Calculated properties

aqueous [Cu(NH3)(H2O)5]³⁺, octahedral, triplet / ωB97M-V/SMD//B3LYP-D4 with no outer waters / copper–ammonia Wiberg bond order: 0.40 / min. Cu–O(aqua) Wiberg bond order (WBO): 0.16 / maximum Cu–OH₂ Wiberg bond index: 0.24